First-principles data

formula	space group	theory	ΔHf [eV atom⁻¹]
SnSi9C2	Cm	DFT (LDA)	0.23